First-principles data

At the r²SCAN+rVV10 level, a free-standing (111) film of 2 cation layers cut from non-polar orthorhombic (Pbcn) HfO2 (indexed on a 4.9 × 5.7 × 5.2 Å cell, bare) (remark: not checked against measurements) shows a diagonal component of the surface stress tensor along the 7.15 Å cell edge (tension positive) of 1.75 N/m, a surface stress ⊥ 7.15 Å cell edge (+ tensile, − compressive) of 2.05 N/m and an absolute shear surface stress along the 7.15 Å lattice vector of 0.62 N/m.